Computed values

We ran hybrid DFT (HSE06) on Sb on Si's site in alpha-quartz SiO2 (P3221) (net spin 0 μB at charge +1 and 1 μB at charge 0) (remark: such values missed their lab check) and found that its relaxation energy in charge state +1, from the equilibrium geometry of charge state 0 is 2.04 eV and its relaxation energy in charge state 0, from the equilibrium geometry of charge state +1 is 1.70 eV. When an O atom (bonded to 3 In and 1 Zn; 3.33 Å from the defect) at interstitial H (charge -1; as a hydroxyl; nearest metals Zn at 2.5 Å, Ga at 2.7 Å, Zn at 2.7 Å, In at 2.8 Å and Zn at 2.8 Å) in InGaZnO4 (amorphous) is calculated with LAK on r2SCAN geometries (remark: such values missed their lab check; a learned potential made the glass; metals trap two of the electrons, and in HSE06 such forms are almost never as stable as charge +1; includes a lasting rearrangement of the glass), the oxygen-17 quadrupolar coupling C_Q is 2.45 MHz. When an O atom (bonded to C and Ir; one of 6 alike) of gaseous tris(acetylacetonato)iridium (Ir(acac)3) (isolated molecule) is calculated with HSE06 ΔSCF on r2SCAN+rVV10 geometries (remark: its lab check passed, but lacked some of these elements), the O 1s BE (vs. E_vac, one-point calibration to experiment) is 536.92 eV and the E_B(O 1s) − E_B(O 1s of O bonded to 2 H in gas-phase H2O) is -2.98 eV. We ran LDA on r2SCAN+rVV10 geometries on a free-standing (001) film of 2 cation layers cut from tetragonal (P42/nmc) Hf0.5Zr0.5O2 (indexed on a 3.6 × 3.6 × 5.2 Å cell, Hf and Zr in alternate planes, with 2 H2O taken up on each face per 26 Å² cell) (remark: not checked against measurements; the film left that phase as it relaxed, and what it became depends on the search; sensitive to the arrangement of H) and found that its magnitude of the vacuum potential step across the slab is 0.01 eV.